Calculated properties

Q: What does transition-state theory on rev-vdW-DF2//r2SCAN+rVV10 give for tetrakis(dimethylamido)hafnium adsorbed on a full inhibitor layer of aniline (bound by aniline → C6H6N* + ½ H2; 3.9 per nm²), less one molecule per cell, on clean c-TaN(100), distorted (lateral cell area: 1.54 nm²) (remark: not checked against measurements; its electronic state is in doubt; the ideal slab's distortion is peculiar to this cell; with estimated vibrations)?
A: The Arrhenius activation energy Ea,des for desorption of the intact molecule, T = 250 °C is 0.72 eV, the log10 of the molecular desorption rate constant in s⁻¹ at 150 °C is 10.5 and the log10 of the molecular desorption rate constant in s⁻¹ at 250 °C is 12.2.

Task: estimate the transition-state theory on r2SCAN+rVV10 result for tetrakis(dimethylamido)hafnium adsorbed on GaN(0001) slab in which three of every four top gallium atoms carry OH and the fourth carries H2O (lateral cell area: 1.05 nm²) (remark: not checked against measurements; a lower, reacted state exists; the polar slab has an unscreened field; the slab has a lower form).
Answer: Arrhenius activation energy Ea,des for desorption of the intact molecule, T = 250 °C 1.02 eV, base-10 logarithm of the Arrhenius A factor for non-dissociative desorption in s⁻¹ at 250 °C 22.8, log10 of the molecular desorption rate constant in s⁻¹ at 150 °C 10.6 and log10 of the molecular desorption rate constant in s⁻¹ at 250 °C 13.0

Task: estimate the transition-state theory on optB88-vdW//r2SCAN+rVV10 result for tricarbonyl(trimethylenemethane)ruthenium adsorbed on a full inhibitor layer of diethyl sulfide (bound by Et2S → C2H5S* + C2H5*; 2.2 per nm²), less one molecule per cell, on clean (100)-oriented TiN surface (lateral cell area: 1.78 nm²) (remark: not checked against measurements; with estimated vibrations).
Answer: Arrhenius activation energy Ea,des for desorption of the intact molecule, T = 250 °C 1.17 eV, log10 of the molecular desorption rate constant in s⁻¹ at 150 °C 5.4, log10 of the molecular desorption rate constant in s⁻¹ at 250 °C 8.1 and log10 of the molecular desorption rate constant in s⁻¹ at 350 °C 9.9

Q: What does transition-state theory on rev-vdW-DF2//r2SCAN+rVV10 give for dicarbonyl(methylcyclopentadienyl)(nitrosyl)molybdenum adsorbed on a full inhibitor layer of (dimethylamino)trimethylsilane (bound by SiMe3(NMe2) + H* → SiC3H9* + C2H7N; 2.8 per nm²), less one molecule per cell, on amorphous SiO2 with 4.1 OH per nm² (1.45 nm² cell) (remark: not checked against measurements; one patch of a glass that a learned potential made; the slab has a lower form; with estimated vibrations)?
A: The Arrhenius activation energy Ea,des for desorption of the intact molecule, T = 250 °C is 0.54 eV, the log10 of the molecular desorption rate constant in s⁻¹ at 150 °C is 11.4 and the log10 of the molecular desorption rate constant in s⁻¹ at 250 °C is 12.7.

Q: What does transition-state theory on r2SCAN+rVV10 give for H2 adsorbed on amorphous Si3N4 with 4.3 NH2 and 4.3 NH per nm², carrying the product of N-H* + Ru(acac)2(CO)2 → N-Ru(acac)(CO)2* + Hacac (lateral cell area: 2.33 nm²) (remark: not checked against measurements; one patch of a glass that a learned potential made; the precursor's own reaction is doubtful; the slab has a lower form)?
A: The Arrhenius activation energy Ea,des for desorption of the intact molecule, T = 250 °C is 0.36 eV, the base-10 logarithm of the Arrhenius A factor for non-dissociative desorption in s⁻¹ at 250 °C is 15.3, the log10 of the molecular desorption rate constant in s⁻¹ at 150 °C is 11.1, the log10 of the molecular desorption rate constant in s⁻¹ at 250 °C is 11.9, the log10 of the molecular desorption rate constant in s⁻¹ at 350 °C is 12.4 and the log10 of the molecular desorption rate constant in s⁻¹ at 450 °C is 12.8.

Task: estimate the transition-state theory on rev-vdW-DF2//r2SCAN+rVV10 result for (1-ethyl-1,4-cyclohexadiene)(ethylbenzene)ruthenium adsorbed on amorphous MoO3 slab with a surface OH density of 4.1 per nm², modeling the native oxide on molybdenum (lateral cell area: 1.46 nm²) (remark: not checked against measurements; one patch of a glass that a learned potential made).
Answer: Arrhenius activation energy Ea,des for desorption of the intact molecule, T = 250 °C 1.64 eV, log10 of the molecular desorption rate constant in s⁻¹ at 150 °C -0.7, log10 of the molecular desorption rate constant in s⁻¹ at 250 °C 3.1, log10 of the molecular desorption rate constant in s⁻¹ at 350 °C 5.6 and log10 of the molecular desorption rate constant in s⁻¹ at 450 °C 7.4

Q: What does transition-state theory on rev-vdW-DF2//r2SCAN+rVV10 give for bis(ethylcyclopentadienyl)ruthenium adsorbed on a full inhibitor layer of (tert-butyl)(dimethylamino)dimethylsilane (bound by SiMe2(tBu)(NMe2) → SiC8H20N* + ½ H2; 1.9 per nm²) on clean Ru(0001) surface (lateral cell area: 1.57 nm²) (remark: not checked against measurements; with estimated vibrations)?
A: The Arrhenius activation energy Ea,des for desorption of the intact molecule, T = 250 °C is 0.64 eV, the log10 of the molecular desorption rate constant in s⁻¹ at 150 °C is 10.6, the log10 of the molecular desorption rate constant in s⁻¹ at 250 °C is 12.1 and the log10 of the molecular desorption rate constant in s⁻¹ at 350 °C is 13.1.

Q: What does transition-state theory on optB88-vdW//r2SCAN+rVV10 give for Hf(NO3)4 adsorbed on model of the native oxide film on cobalt, wurtzite CoO(0001) with bridging OH at a surface density of 5.7 nm⁻² (lateral cell area: 1.40 nm²) (remark: not checked against measurements; includes a rearrangement of the surface; the adsorbed molecule has a nearly broken bond; this method nearly closes the oxide's gap)?
A: The Arrhenius activation energy Ea,des for desorption of the intact molecule, T = 250 °C is 2.64 eV, the log10 of the molecular desorption rate constant in s⁻¹ at 150 °C is -13.1, the log10 of the molecular desorption rate constant in s⁻¹ at 250 °C is -7.1, the log10 of the molecular desorption rate constant in s⁻¹ at 350 °C is -3.0 and the log10 of the molecular desorption rate constant in s⁻¹ at 450 °C is -0.1.

Q: What does transition-state theory on rev-vdW-DF2//r2SCAN+rVV10 give for pentakis(dimethylamido)tantalum adsorbed on a full inhibitor layer of aniline (bound by aniline → C6H6N* + ½ H2; 2.7 per nm²) on bare W(110) (1.48 nm² cell) (remark: not checked against measurements; with estimated vibrations)?
A: The Arrhenius activation energy Ea,des for desorption of the intact molecule, T = 250 °C is 0.78 eV, the log10 of the molecular desorption rate constant in s⁻¹ at 150 °C is 10.4 and the log10 of the molecular desorption rate constant in s⁻¹ at 250 °C is 12.2.

Q: What does transition-state theory on HSE06-D3(BJ)//r2SCAN+rVV10 give for tricarbonyl(trimethylenemethane)ruthenium adsorbed on pristine amorphous HfO2 (lateral cell area: 1.19 nm²) (remark: not checked against measurements; one patch of a glass that a learned potential made; the adsorbed molecule has a nearly broken bond)?
A: The Arrhenius activation energy Ea,des for desorption of the intact molecule, T = 250 °C is 1.16 eV, the log10 of the molecular desorption rate constant in s⁻¹ at 150 °C is 4.7, the log10 of the molecular desorption rate constant in s⁻¹ at 250 °C is 7.4, the log10 of the molecular desorption rate constant in s⁻¹ at 350 °C is 9.1 and the log10 of the molecular desorption rate constant in s⁻¹ at 450 °C is 10.4.

Task: estimate the transition-state theory on r2SCAN+rVV10 result for HfCl4 adsorbed on bare tetragonal W2N(001), β-Mo2N-type (lateral cell area: 1.46 nm²) (remark: not checked against measurements; the slab has a lower form).
Answer: Arrhenius activation energy Ea,des for desorption of the intact molecule, T = 250 °C 4.65 eV, base-10 logarithm of the Arrhenius A factor for non-dissociative desorption in s⁻¹ at 250 °C 18.7, log10 of the molecular desorption rate constant in s⁻¹ at 150 °C -36.7, log10 of the molecular desorption rate constant in s⁻¹ at 250 °C -26.1, log10 of the molecular desorption rate constant in s⁻¹ at 350 °C -18.9 and log10 of the molecular desorption rate constant in s⁻¹ at 450 °C -13.7

Q: What does transition-state theory on optB88-vdW//r2SCAN+rVV10 give for MoO2Cl2 adsorbed on a full inhibitor layer of aniline (bound by aniline → C6H6N* + H*; 4.5 per nm²), less one molecule per cell, on clean C54-TiSi2(001) (lateral cell area: 1.57 nm²) (remark: not checked against measurements; a ligand has nearly transferred in the adsorbed state; the slab has a lower form; with estimated vibrations)?
A: The Arrhenius activation energy Ea,des for desorption of the intact molecule, T = 400 °C is 2.34 eV, the log10 of the molecular desorption rate constant in s⁻¹ at 250 °C is -3.3, the log10 of the molecular desorption rate constant in s⁻¹ at 400 °C is 1.7 and the log10 of the molecular desorption rate constant in s⁻¹ at 550 °C is 4.9.

Task: estimate the transition-state theory on optB88-vdW//r2SCAN+rVV10 result for tricarbonyl(trimethylenemethane)ruthenium adsorbed on a full inhibitor layer of 1-hexene (bound by BuCHCH2 → C6H11* + ½ H2; 2.7 per nm²) on clean Cu(111) surface (lateral cell area: 1.48 nm²) (remark: not checked against measurements; with estimated vibrations).
Answer: Arrhenius activation energy Ea,des for desorption of the intact molecule, T = 250 °C 0.80 eV, log10 of the molecular desorption rate constant in s⁻¹ at 150 °C 8.0, log10 of the molecular desorption rate constant in s⁻¹ at 250 °C 9.8 and log10 of the molecular desorption rate constant in s⁻¹ at 350 °C 11.1

Q: What does transition-state theory on ωB97M-V//r2SCAN+rVV10 give for bis(cyclopentadienyl)ruthenium adsorbed on pristine amorphous Al2O3 (lateral cell area: 1.11 nm²) (remark: not checked against measurements; includes a rearrangement of the surface; one patch of a glass that a learned potential made)?
A: The Arrhenius activation energy Ea,des for desorption of the intact molecule, T = 250 °C is 1.17 eV, the log10 of the molecular desorption rate constant in s⁻¹ at 150 °C is 3.2, the log10 of the molecular desorption rate constant in s⁻¹ at 250 °C is 5.9, the log10 of the molecular desorption rate constant in s⁻¹ at 350 °C is 7.7 and the log10 of the molecular desorption rate constant in s⁻¹ at 450 °C is 9.0.

Q: What does transition-state theory on optB88-vdW//r2SCAN+rVV10 give for methoxo(methyl)bis(methylcyclopentadienyl)hafnium adsorbed on Si(100)-2×1 fully covered by H–Si–Si–NH2 dimers with the same orientation along the row (lateral cell area: 1.18 nm²) (remark: not checked against measurements; crowded by its periodic images)?
A: The Arrhenius activation energy Ea,des for desorption of the intact molecule, T = 250 °C is 0.91 eV, the log10 of the molecular desorption rate constant in s⁻¹ at 150 °C is 8.6, the log10 of the molecular desorption rate constant in s⁻¹ at 250 °C is 10.7, the log10 of the molecular desorption rate constant in s⁻¹ at 350 °C is 12.1 and the log10 of the molecular desorption rate constant in s⁻¹ at 450 °C is 13.1.

Task: estimate the transition-state theory on rev-vdW-DF2//r2SCAN+rVV10 result for tris(acetylacetonato)ruthenium adsorbed on clean Co(0001) surface (lateral cell area: 1.47 nm²) (remark: this method missed its lab check on desorption; crowded by its periodic images; the adsorbed molecule has a nearly broken bond).
Answer: Arrhenius activation energy Ea,des for desorption of the intact molecule, T = 250 °C 2.33 eV, log10 of the molecular desorption rate constant in s⁻¹ at 150 °C -5.8, log10 of the molecular desorption rate constant in s⁻¹ at 250 °C -0.5, log10 of the molecular desorption rate constant in s⁻¹ at 350 °C 3.1 and log10 of the molecular desorption rate constant in s⁻¹ at 450 °C 5.7

Task: estimate the transition-state theory on HSE06-D3(BJ)//r2SCAN+rVV10 result for H2 adsorbed on hydroxylated monoclinic ZrO2(-111), with 4.5 bridging OH per nm², carrying the product of O-H* + Ru(dmpd)2 → O-Ru(dmpd)* + Hdmpd (lateral cell area: 1.33 nm²) (remark: not checked against measurements; includes a rearrangement of the surface; the precursor's own reaction is doubtful).
Answer: Arrhenius activation energy Ea,des for desorption of the intact molecule, T = 250 °C 0.42 eV, log10 of the molecular desorption rate constant in s⁻¹ at 150 °C 10.8, log10 of the molecular desorption rate constant in s⁻¹ at 250 °C 11.7, log10 of the molecular desorption rate constant in s⁻¹ at 350 °C 12.4 and log10 of the molecular desorption rate constant in s⁻¹ at 450 °C 12.8

Task: estimate the transition-state theory on r2SCAN+rVV10 result for tetrakis(dimethylamido)hafnium adsorbed on a full inhibitor layer of aniline (bound by aniline → C6H6N* + ½ H2; 3.4 per nm²) on W-terminated WC(0001), bare (lateral cell area: 0.88 nm²) (remark: not checked against measurements; crowded by its periodic images; the layer has a lower form; with estimated vibrations).
Answer: Arrhenius activation energy Ea,des for desorption of the intact molecule, T = 250 °C 0.92 eV, base-10 logarithm of the Arrhenius A factor for non-dissociative desorption in s⁻¹ at 250 °C 19.1, log10 of the molecular desorption rate constant in s⁻¹ at 150 °C 8.1, log10 of the molecular desorption rate constant in s⁻¹ at 250 °C 10.3 and log10 of the molecular desorption rate constant in s⁻¹ at 350 °C 11.7

Q: What does transition-state theory on HSE06-D3(BJ)//r2SCAN+rVV10 give for H2 adsorbed on amorphous Ta2O5 with 4.7 OH per nm², carrying the product of O-H* + Ru(acac)2(CO)2 → O-Ru(acac)(CO)2* + Hacac (lateral cell area: 1.27 nm²) (remark: not checked against measurements; one patch of a glass that a learned potential made; the precursor's own reaction is doubtful; the reference surface relaxed to a lower form; the slab has a lower form)?
A: The Arrhenius activation energy Ea,des for desorption of the intact molecule, T = 250 °C is 0.02 eV, the log10 of the molecular desorption rate constant in s⁻¹ at 150 °C is 12.2, the log10 of the molecular desorption rate constant in s⁻¹ at 250 °C is 12.2, the log10 of the molecular desorption rate constant in s⁻¹ at 350 °C is 12.3 and the log10 of the molecular desorption rate constant in s⁻¹ at 450 °C is 12.2.

Task: estimate the transition-state theory on rev-vdW-DF2//r2SCAN+rVV10 result for bis(acetylacetonato)dicarbonylruthenium adsorbed on amorphous TiO2 with 4.1 OH per nm² (1.46 nm² cell) (remark: not checked against measurements; a lower, reacted state exists; one patch of a glass that a learned potential made).
Answer: Arrhenius activation energy Ea,des for desorption of the intact molecule, T = 250 °C 0.94 eV, log10 of the molecular desorption rate constant in s⁻¹ at 150 °C 9.1, log10 of the molecular desorption rate constant in s⁻¹ at 250 °C 11.3 and log10 of the molecular desorption rate constant in s⁻¹ at 350 °C 12.7

Task: estimate the transition-state theory on r2SCAN+rVV10 result for RuO4 adsorbed on Si0.5Ge0.5(100) with OH on each dimer's Si and H on its Ge, on alternate sides of the row (lateral cell area: 1.22 nm²) (remark: not checked against measurements; a lower, reacted state exists; an electron probably moves on adsorption; one random arrangement of the alloy).
Answer: Arrhenius activation energy Ea,des for desorption of the intact molecule, T = 250 °C 0.74 eV, base-10 logarithm of the Arrhenius A factor for non-dissociative desorption in s⁻¹ at 250 °C 15.9, log10 of the molecular desorption rate constant in s⁻¹ at 150 °C 7.1, log10 of the molecular desorption rate constant in s⁻¹ at 250 °C 8.8, log10 of the molecular desorption rate constant in s⁻¹ at 350 °C 9.9 and log10 of the molecular desorption rate constant in s⁻¹ at 450 °C 10.7

Q: What does transition-state theory on rev-vdW-DF2//r2SCAN+rVV10 give for tricarbonyl(trimethylenemethane)ruthenium adsorbed on a full inhibitor layer of butanethiol (bound by BuSH → C4H9S* + H*; 2.5 per nm²), less one molecule per cell, on clean (100)-oriented TiC surface (lateral cell area: 1.21 nm²) (remark: not checked against measurements; with estimated vibrations)?
A: The Arrhenius activation energy Ea,des for desorption of the intact molecule, T = 250 °C is 1.33 eV, the log10 of the molecular desorption rate constant in s⁻¹ at 150 °C is 4.0, the log10 of the molecular desorption rate constant in s⁻¹ at 250 °C is 7.1 and the log10 of the molecular desorption rate constant in s⁻¹ at 350 °C is 9.1.